Calculated properties

* FeGaMnO$_{4}$ (Imma), transition: Curie: PBE+U linear response, mean field linear-response mean-field estimate of the Curie point 764 K
* FePdF5 (P-1), transition: Curie: r2SCAN linear response linear-response mean-field estimate of the Curie point 539 K, Weiss constant θ from linear-response J$_{ij}$ -350 K, spin-wave bandwidth (linear response) 162 meV
* BBeFe$_{4}$ (P4/nbm), transition: Curie: PBE linear response, mean field linear-response mean-field estimate of the Curie point 1228 K
* AlFe$_{2}$Ir$_{2}$ (I4/mmm), transition: Curie: PBE linear response, mean field linear-response mean-field estimate of the Curie point 1057 K
* Fe$_{7}$Ni (Im$\bar{3}$m), transition: Curie: PBE linear response, mean field linear-response mean-field estimate of the Curie point 1282 K
* CoFe$_{2}$Rh (Fm$\bar{3}$m), transition: Curie: PBE linear response, mean field linear-response mean-field estimate of the Curie point 1797 K
* ScHfFe4 (F-43m), transition: Curie: PBE linear response, mean field linear-response mean-field estimate of the Curie point 1143 K
* F$_{3}$Ni (R$\bar{3}$), transition: Curie: PBE+U linear response, mean field linear-response mean-field estimate of the Curie point 235 K
* Heusler Co$_{2}$GeMn, transition: Curie: PBE linear response, mean field linear-response mean-field estimate of the Curie point 1254 K
* Fe$_{2}$MnO$_{4}$ (Imma), transition: Curie: PBE+U linear response, mean field linear-response mean-field estimate of the Curie point 853 K
* Li2MnAgP2 (I-42d), transition: Curie: r2SCAN linear response linear-response mean-field estimate of the Curie point 573 K, Weiss constant θ from linear-response J$_{ij}$ 573 K, spin-wave bandwidth (linear response) 115 meV
* MgFe2O4 (Imma), transition: Curie: r2SCAN linear response, mean field linear-response mean-field estimate of the Curie point 1093 K